Q: What does RPBE give for Ti self-diffusion along the (11-21)[1-100] symmetric tilt grain boundary in hcp Ti (remark: the same calculation in r2SCAN missed its lab check)?
A: The Ti vacancy formation energy is 1.52 eV.